compound  space group  system  functional  remark  surface energy [J/m2]
MnCrSe2  C2/m, monoclinic  (20-1)-oriented surface  r²SCAN  -  0.50
HfTaZnGa4Ge  Pmm2  (001) surface  r²SCAN  -  1.41
NaGa3N3H  P3m1, trigonal  (10-10)-oriented surface  r²SCAN  perhaps lowered by a distortion  1.70
MgZrSb  Pnma, orthorhombic  (210)-oriented surface  r²SCAN  -  0.85